Calculated properties

With HSEsol, we obtain for HgZnS2 (Pmc21) a computed band gap Eg of 1.5 eV. Calculations on Sr2CuO2Cl (R-3m) with r²SCAN yield a cell parameter a of 4.012 angstrom and a length of lattice vector c of 27.46 angstrom. Calculations on the InAlPSb(11-20) surface (P3m1) (film 8.5 angstroms in thickness) with WC (remark: doubtful: it includes the strain energy of another functional's geometry) yield a surface energy γ of 0.5 J m⁻². As measured, undoped AgAlSe2 (chalcopyrite, I-42d) has a band gap of 2.55 eV. Calculations on a vanadium-for-Ag substitution in chalcopyrite silver aluminum selenide (25% V-doped) with HSE06 yield a computed widest gap in the density of states around EF of 0.963 eV, a computed energy gap between occupied and unoccupied states of 0.258 eV, a net magnetic moment of the simulation cell (spin only) of 4 μ_B and a largest local spin magnetic moment μ_spin of 3.084 μ_B. Calculations on a Ti-for-Ta substitution (TiTa) in TaRhNiZn (I-4m2) (1 in every 8 substituted) with HSE06 yield an energy of substitution of -0.8 eV. With GGA-PBEsol, we obtain for the Rh4Al(110) surface (I4/m) (film 8.4 angstroms in thickness) a work function of 4.9 eV. With r²SCAN, we obtain for Ba7PbSi4O16 (Pm) (remark: doubtful) an electron effective mass of 6.21 m_0. Calculations on Y4Ni8AlGaGe6 (I-42m) with r²SCAN yield a density of electronic states g(E) within roughly 0.4 eV on either side of the Fermi level of 0.572 states/eV per atom and an E_mix (ref. Y2Ni4GaGe3 and Y2Ni4AlGe3, both P-4m2) of -0.410 meV atom⁻¹. Calculations on a neutral Mo-on-Al antisite (MoAl) (next to 10 Mo and 2 Nb) in Nb3Mo9Al4 (P-4m2) (32 atoms per supercell, pure elements as reference) with AM05 (remark: doubtful: it includes the strain energy of another functional's geometry) yield a formation enthalpy of 1.2 eV. Calculations on a neutral Li interstitial in FrOsF6 (R-3) (24-atom cell, from the pure elements) with r²SCAN (remark: doubtful: it includes the strain energy of another functional's geometry) yield a formation enthalpy of -2.9 eV. Calculations on a neutral S vacancy (VS) (site 2 of 3) in Ti3InS6 (P-3m1) (30 atoms per supercell) with HSE06 yield a density of electronic states g(E) within roughly 0.4 eV on either side of the Fermi level of 0.425 states/eV per atom. Calculations on Zn2CdHg2Se2Te3 (P1) with HSE06 yield a computed band gap Eg of 0.9 eV. Calculations on the Sr2PdO4(010) surface (Pbam) (film 9.8 angstroms in thickness) with HSE06 yield a computed minimum vertical band gap of 2.364 eV. With r²SCAN+rVV10, we obtain for an Al-for-Ni substitution (AlNi) in CuAu-type NiPt (1 in every 16 substituted) (remark: doubtful: it includes the strain energy of another functional's geometry) an energy of substitution of -2.2 eV. Calculations on Fe2Pt5Ni3 (C2/m) with PBEsol+DMFT yield a long-time d-shell moment in the paramagnet (maximum over sites) of 2.719 μ_B and a max. d-shell μ_inst of 2.911 μ_B. Calculations on In6N2AsPSb2 (Cm) with GGA-PBEsol yield a mean nearest-neighbour (NN) distance of arsenic for a coordination number of 4 of 2.581 angstrom and a mean nearest-neighbour (NN) distance of phosphorus for a coordination number of 4 of 2.512 angstrom.